Within r²SCAN+rVV10, a 3-atom tantalum nucleus on the clean distorted cubic TaN(100) surface (lowest total energy among the structures sampled, no cluster-surface reaction) (remark: this method missed its lab check; rests on an intact structure that is metastable against reacting with the surface; the program warned about an electronic state; the slab's magnetism may be an artefact; a soft, vacancy-free slab, unlike the real crystal) is found to have an energy gain per atom on clustering of isolated adatoms (positive if clustering is favourable) of 1.24 eV, a detachment energy of one atom to an isolated adatom of 1.87 eV, a formation energy per atom with respect to bulk metal of 1.98 eV and a binding energy per atom relative to free atoms (positive = bound) of 6.33 eV.
Within HSE06, polar Pca2₁ HfO$_{2}$ with cation-site fractions of 3.12% Ca and 6.25% Nb (fully relaxed, single Hf$_{29}$Nb$_{2}$CaO$_{64}$ SQS) (remark: not checked against measurements) is found to have a B$_{H}$ of 209 GPa and an arithmetic mean of the Voigt and Reuss shear moduli of 114 GPa.
The reaction O-H* + Si(nPr)Cl3 → O-SiCl3* + C3H8 (first ligand exchange) on α-cristobalite SiO2(101) with 4.9 single silanols per nm² (1.63 nm² cell) was studied in transition-state theory on RPBE//r²SCAN+rVV10 (remark: r2SCAN+rVV10 missed its lab check on barriers), where its log10 of the rate in s⁻¹ per unoccupied site for gas-phase reactant at 1 Torr crossing the barrier at 100 °C equals -35.5, its log10 of the rate in s⁻¹ per unoccupied site for gas-phase reactant at 1 Torr crossing the barrier at 200 °C equals -28.2, its log10 of the rate in s⁻¹ per unoccupied site for gas-phase reactant at 1 Torr crossing the barrier at 300 °C equals -23.5 and its log10 of the rate in s⁻¹ per unoccupied site for gas-phase reactant at 1 Torr crossing the barrier at 400 °C equals -20.1.
gaseous CH2Cl (name: chloromethyl radical) was studied in r²SCAN-D4//ωB97X-D3(BJ), where its IE_ad equals 8.94 eV.